First-principles data

amorphous Y2Si2O7, reaction Y-O + HF → Y-F + H-O of one molecule with one Y-O bond, at one 2.19 Å bond picked as typical, with the attacked Y bonded to 7 O, and the leaving O to 1 Si and 2 Y at angles of 97° and 123° to the bond, before the molecule comes | r2SCAN+rVV10 (remark: a learned potential made the glass) | Bader atomic charge Q of the attacked yttrium centre 2.23 e | Bader charge of the leaving oxygen -1.54 e